First-principles data

| formula | symmetry | system | functional | remark | result |
|---|---|---|---|---|---|
| RuSi (ruthenium monosilicide) | Pm-3m | I_i, I kicks out one Si and occupies its site, HI and H2 partial pressures of 1 bar each, neglecting compound formation | RPBE on rescaled r²SCAN geometries | not checked against measurements; the small cell strains the interstitial, raising its energy | log₁₀ solubility of I (I/host atomic ratio) at 100 °C -161.8; log₁₀ solubility of I (I/host atomic ratio) at 400 °C -91.7; log₁₀ solubility of I (I/host atomic ratio) at 800 °C -59.1 |
| ordered Hf0.5Zr0.5O2 | Pc | Y_Zr, polar orthorhombic phase, Hf and Zr in alternate (001) planes, charge +1, spin 1, about C1 symmetry, nucleus: Y with 8 O at 2.14 to 3.04 Å, part of the defect, 2.38 Å from the atom with the most spin | DD-PBE0 on HSE06 geometries | a lower, rearranged state exists; the isotropic part lacks core polarization | A_iso(⁸⁹Y) 2.19 MHz; Y-89 axial HFCC b (A∥ = a_iso + 2b) -0.33 MHz |